Calculated properties

With PBEsol on HSE06 geometries, we obtain for a Tc interstitial in Si (charge 0, spin 1/2, about D2d symmetry, nucleus: Si with 4 Si at 2.33 to 2.36 Å, 4.78 Å from the atom with the most spin, mean of 4 alike) (remark: not a gapped ground state in this method; sensitive to the k-mesh; the isotropic part lacks core polarization) a ²⁹Si isotropic hyperfine coupling constant of 3.92 MHz and an axial spin-dipolar term b of the ²⁹Si A-tensor (A∥ = a_iso + 2b) of 0.09 MHz.